Calculated properties

GGA-PBEsol gives a neutral Pd antisite on the In site (Pd_In) (8-fold site) in tetragonal In₃Pd₄Mg [I4/mmm] (32-atom supercell, elemental reference states) a defect formation energy of 0.8 eV.